Calculated properties

| crystal | case | theory | remark | defect level (+2/+1) above E<sub>V</sub> of a-InGaZnO<sub>4</sub> [eV] | trap level (+2/+1) below E<sub>C</sub> of a-InGaZnO<sub>4</sub> [eV] | defect level (+2/+1) above E<sub>V</sub> of a-SiO<sub>2</sub> [eV] | trap level (+2/+1) below E<sub>C</sub> of a-SiO<sub>2</sub> [eV] | defect level (+2/0) above E<sub>V</sub> of a-InGaZnO<sub>4</sub> [eV] | trap level (+2/0) below E<sub>C</sub> of a-InGaZnO<sub>4</sub> [eV] |
|---|---|---|---|---|---|---|---|---|---|
| vacant O site near the boundary between non-crystalline SiO<sub>2</sub> and non-crystalline InGaZnO<sub>4</sub> | 6.4 Å into the amorphous InGaZnO4 from interface 1, at a site bonded to 1 Ga + 1 In + 1 Zn | DFT-HSE06 | one site in one model; one charge is only metastable; the glass itself may hold the carrier; a nearby site is lower; a lower state of another sort isn't counted; a lower structure may be missing; this method missed its lab check | 3.10 | -0.48 | 3.46 | 4.01 | 2.64 | -0.02 |